lone aluminum adatom at an A step on Al(111) whose edge has antimony in every second site
functional: r2SCAN+rVV10
remark: this method missed its lab check on barriers; the adatom is metastable, as it's lower once it enters or rearranges the surface; the added element's arrangement is assumed
upper-terrace surface diffusion activation energy, hop mechanism: 0.048 eV
activation energy for adatom hopping along the foot of the step: 0.265 eV
energy barrier for an adatom at the upper step edge to hop down to the lower terrace: 0.452 eV
ESB for a descending hop (descent transition state relative to terrace transition state): 0.590 eV
energy barrier for an adatom at the upper step edge to descend by exchange with a step-edge atom: 0.022 eV
additional step-edge barrier for exchange descent, taken as descent saddle energy minus terrace saddle energy: 0.160 eV

single Bi adatom at a type-A step edge (square microfacet) of Cu(111)
functional: RPBE
remark: the same calculation in r2SCAN+rVV10 missed its lab check on barriers
upper-terrace surface diffusion activation energy, hop mechanism: 0.041 eV
activation energy for adatom hopping along the foot of the step: 0.241 eV
energy barrier for an adatom at the upper step edge to hop down to the lower terrace: 0.539 eV
ESB for a descending hop (descent transition state relative to terrace transition state): 0.411 eV
energy barrier for an adatom at the upper step edge to descend by exchange with a step-edge atom: 0.173 eV
additional step-edge barrier for exchange descent, taken as descent saddle energy minus terrace saddle energy: 0.045 eV

single Ag adatom at a type-A step edge (square microfacet) of Pt(111)
functional: r2SCAN+rVV10
remark: this method missed its lab check on barriers; the slab's magnetism may be an artefact
upper-terrace surface diffusion activation energy, hop mechanism: 0.126 eV
activation energy for adatom hopping along the foot of the step: 0.363 eV
energy barrier for an adatom at the upper step edge to hop down to the lower terrace: 0.266 eV
ESB for a descending hop (descent transition state relative to terrace transition state): 0.110 eV

single Hf adatom at a close-packed step of Ir(100)
functional: r2SCAN+rVV10
remark: this method missed its lab check on barriers
upper-terrace surface diffusion activation energy, hop mechanism: 1.234 eV
activation energy for adatom hopping along the foot of the step: 0.752 eV
energy barrier for an adatom at the upper step edge to hop down to the lower terrace: 2.021 eV
ESB for a descending hop (descent transition state relative to terrace transition state): 0.999 eV
energy barrier for an adatom at the upper step edge to descend by exchange with a step-edge atom: 1.541 eV
additional step-edge barrier for exchange descent, taken as descent saddle energy minus terrace saddle energy: 0.518 eV